amorphous InGaZnO4, O atom (neighbours Ga at 1.91 Å (which has 4 O), Zn at 2.09 Å (5 O), Zn at 2.12 Å (4 O), In at 2.17 Å (5 O); 2.63 Å from the defect) at an O vacancy holding one H (charge +1; as H on metal; the missing O was bonded to 2 In and 2 Zn; nearest metals In at 2.0 Å, Zn at 2.2 Å, Zn at 2.2 Å, In at 2.6 Å and Zn at 3.2 Å) / r2SCAN (remark: such values missed their lab check; a learned potential made the glass) / ¹⁷O QCC (C_Q) 2.01 MHz / asymmetry η_Q of the quadrupole coupling tensor 0.77
gas-phase dissociative ionization e⁻ + BHMe2 → BMe2⁺ + H + 2 e⁻ / PBE0-D3(BJ)//ωB97X-D3(BJ) (remark: not checked against measurements) / minimum energy thermochemically required for the reaction at 0 K 10.30 eV
amorphous SiO2 with 4.1 OH groups/nm², Mo atom (bonded to O and 4 Cl, and to O of the surface) of intact adsorbed MoOCl4, surface concentration Γ = 0.69 nm⁻² / r2SCAN on r2SCAN+rVV10 geometries (remark: one small patch, and a learned potential made the glass; the surface is metastable, as it has a lower form) / ground-state q_Bader(Mo) 2.43 e
Al6Re [Cmcm, no. 63], vacant rhenium site / r2SCAN (remark: not checked against measurements; a lower path may exist; may not be converged with the cell's size) / saddle-point volume minus initial-state volume for a jump along b 1.6 Å³ / harmonic transition state theory (hTST) attempt frequency for jumps along b 57 THz / magnitude of the imaginary frequency at the saddle point along b 1.7 THz